Compound; Space group; Case; Functional; Remark; Result
clean Al(111); -; ordered monolayer of the sulfonic acid C10H5F17O3S (R-SO3H → RSO3* + ½ H2, R = 1H,1H,2H,2H-perfluorodecyl), packing density 3.63 molecules/nm², 1 per supercell; rev-vdW-DF2; -; "number of gauche defects in the tails 0 per cell; mean count of surface attachment bonds 2 per molecule; mean d(O_mol–Al_surf) 1.94 angstrom"
wurtzite GaN; P63mc; As on N's site next to Sc on Ga's site, charge +2, spin 1, about Cs symmetry, nucleus: Ga with 4 N at 1.92 to 1.97 Å, 5.01 Å from the atom with the most spin, mean of 2 alike; DD-PBE0 on HSE06 geometries; "rough, as it's sensitive to the k-mesh; the isotropic part lacks core polarization"; "isotropic hyperfine parameter a(⁶⁹Ga) -10.1 MHz; axial hyperfine coupling constant b of ⁶⁹Ga (with A∥ = a + 2b) 2.52 MHz"
monoclinic HfO2; P21/c; La-on-Hf substitution paired with an interstitial Cu atom, net spin moment: 0 μB for charge 0, 1 μB for charge -1, metastable defect configuration for charge 0; HISS; "one charge is never the lowest (negative U); from an extrapolated curve; such barriers missed their lab check, and real ones can be far lower"; "classical electron capture barrier at charge 0 from the configuration coordinate diagram 0.07 eV; Marcus electron-capture barrier, q = 0 0.08 eV"
Ge(111) with a full top-site Cl termination (one Cl per top Ge atom) after adsorbing 9.6 Cl per nm²; -; removal of one surface atom as GeCl2(g), 1.25 nm² surface cell; rev-vdW-DF2//r2SCAN+rVV10; "not checked against measurements; a rebuilt layer, which a real surface needn't reach; an upper bound"; removal energy at the easiest site found, with any ligands taken from the surface 1.21 eV
non-crystalline In-Ga oxide of metal composition In:Ga = 1:2; -; "O atom (bonded to 1 In and 2 Ga; 3.20 Å from the defect) at an O vacancy with one H 3.4 Å away (charge +1; as H on metal; the missing O was bonded to 1 In and 3 Ga; the metals nearest to the vacant site are Ga at 1.8 Å, Ga at 2.0 Å, Ga at 2.2 Å, In at 2.7 Å and Ga at 3.3 Å)"; r2SCAN; "such values missed their lab check; a learned potential made the glass"; "electric quadrupole coupling constant C_Q of the O-17 nucleus 5.48 MHz; η (EFG) 0.19"
supported Ni_4 cluster on θ-TaN(0001) terminated by a complete NH layer at the next N positions; -; putative global minimum, unreacted with the surface; PBEsol; "the same calculation in r2SCAN+rVV10 missed its lab check; rests on an intact structure that is metastable against reacting with the surface; the flat form may be barely stable, or a saddle; an idealized termination"; energy cost of splitting off one atom as an isolated adatom -0.53 eV
melt-quenched amorphous InGaZnO4 (quench rate 270 K/ps); -; "H atom (neighbours Zn at 1.66 Å (which has 3 O), Zn at 1.69 Å (3 O); nearest O at 2.78 and 2.81 Å) at an O vacancy holding one H (charge 0; as H on metal; the missing O was bonded to 1 In and 3 Zn; nearest metals Zn at 1.9 Å, Zn at 2.1 Å, Zn at 2.3 Å, In at 2.5 Å and Ga at 3.7 Å)"; r2SCAN; "a learned potential made the glass; the structure isn't a minimum in HSE06; this form is never the stable one in HSE06"; s-channel spin population in the atom's projector augmented-wave sphere 0.007 electrons
4H-SiC; -; Cd-on-Si substitution, 4H polytype, charge -2, on the Si site with 4 C at 1.88 to 1.89 Å, atom: Si with 4 C at 1.81 to 1.91 Å, 3.1 Å from the defect; HSE06 ΔSCF on r2SCAN geometries; "such values missed their lab check; the frozen core may make Si's shifts 10 to 20% too large"; "Si 2p XPS chemical shift vs. the equivalent site in the defect-free crystal -1.00 eV; Si 2p core-level binding energy shift relative to the average over Si sites in the perfect crystal -0.98 eV"
the product complex of the gas-phase protolysis Ti(N(CH3)2)4 + (CH3)3CNH2 → Ti((CH3)3CNH)(N(CH3)2)3 + HN(CH3)2; -; singlet; ωB97X-D3(BJ); -; "entropy difference ΔS vs. free reactants (298 K, 1 bar) -204.2 J/(mol K); Σq_Hirshfeld (atoms of reactant 1) 0.05 e"
intermetallic CuAl2; I4/mcm; Sc-on-Al substitution; PBEsol on r2SCAN geometries; not checked against measurements; defect formation energy of dissolved Sc, chemical potentials fixed by bulk Sc and bulk Al -0.69 eV
low quartz (SiO2); -; As-on-Si substitution paired with a S-on-O substitution, most stable geometry for each charge state; r2SCAN; not checked against measurements; "lowest principal elastic dipole moment at charge +1 and EF = Ev (positive sign: defect expands the lattice) 0.3 eV; intermediate principal component of the defect elastic dipole in charge state +1, Fermi energy at the valence-band maximum, positive for a defect that expands the host 2.4 eV; highest principal component of the elastic dipole tensor, P_max (charge state +1, Fermi level at the valence band maximum, positive for expansion of the host) 8.8 eV"
first transition state in the aqueous cleavage of the In-O bond of In(OH)2(H2O)-OSi(OH)3 (a cluster model of a silicate of In) by HCl; -; "3 further explicit waters, etchant at 1 mol/L, its parts already together, a path on which the metal first binds the new group; at this point: In-Cl forms"; B3LYP-D4/C-PCM; -; "In–O_LG distance (LG: leaving group) 2.085 angstrom; absolute value of the imaginary frequency 64 1/cm; length of the partially formed In-Cl bond 3.013 angstrom; angle between the incoming and leaving groups at the reaction center 87 deg"